Simulation summary

amorphous SiO<sub>2</sub> with 4.1×10¹⁴ OH/cm², dichlorobis(cyclopentadienyl)hafnium adsorbed on a full inhibitor layer of (dimethylamino)trimethylsilane (bound by SiMe3(NMe2) + H* → SiC3H9* + C2H7N; 2.8 per nm²), lateral cell area: 1.45 nm²; HSE06-D3(BJ)//r2SCAN+rVV10 (remark: not checked against measurements; one patch of a glass that a learned potential made; the slab has a lower form); molecular adsorption energy (negative if bound): -0.73 eV